* Sn5Te6 (C2/m): HSE formation energy -0.23 eV/atom
* In₂As₂Te₅ (#164): r2SCAN+rVV10 formation energy -0.14 eV/atom
* MgCd2ZnS4 (I-4), (102) surface: r2SCAN+rVV10 specific surface energy 0.66 J/m^2
* beta-InSe (#194): a thermal average over PBEsol's bands (fitted to HSE06's, with spin-orbit coupling) hole conductivity effective mass (HSE06 bands) 0.382 m_e
* Ca₃PbSe₄ (#47), (010) facet: r2SCAN+rVV10 specific surface energy 0.50 J/m^2
* defect chalcopyrite CdAl₂Se₄ (#82), (100) facet: r2SCAN+rVV10 specific surface energy 0.68 J/m^2
* MgAl₂O₄ spinel: PBE0 calculated smallest valence-to-conduction band separation at the same k-point 7.95 eV, D_calc 3.59 g/cm³, energy relative to the most stable decomposition products -46 meV/atom; vs measured: density 3.6 g/cm³ (spinel, 296 K)
* TlHoTe2 (R-3m): r²SCAN G 21 GPa, Young's modulus 53 GPa
* Sc₂N (#166), (10-17) facet: r²SCAN specific surface energy 1.48 J/m^2
* ZnBeTe₂ (#115): r²SCAN D_calc 5.36 g/cm³, energy relative to the most stable decomposition products 19 meV/atom, cohesive energy per atom 2.95 eV/atom
* Sc₄GeS₂ (#62): r²SCAN D_calc 3.96 g/cm³, energy relative to the most stable decomposition products 25 meV/atom, cohesive energy per atom 5.24 eV/atom, Fermi-level density of states 0.54 per eV per atom
* Ti₂ON (#123): r2SCAN+DMFT at 600 K with no U on the anions, paramagnetic, from the conductivity under 0.5 eV effective plasma frequency ωp from the DMFT optical spectral weight below 0.5 eV 7.18 eV
* Ag2Te2S (C2/m), (001) surface: r2SCAN+rVV10 specific surface energy 0.35 J/m^2
* GaCr₄Te₈ (#216): r²SCAN G 15 GPa, Young's modulus 41 GPa
* ordered ZnTe₀.₂Se₀.₈ (#119): HSE calculated smallest valence-to-conduction band separation at the same k-point 1.99 eV, calculated electronic band gap Eg with SOC included 1.76 eV, D_calc 5.26 g/cm³, energy relative to the most stable decomposition products 14 meV/atom
* Y₆TeO₁₂ (#148): G₀W₀@r2SCAN (with r2SCAN's spin-orbit coupling added) minimum vertical band gap from one-shot GW with spin-orbit coupling 5.70 eV, calculated difference between the direct and fundamental band gaps (G0W0+SOC) 0.14 eV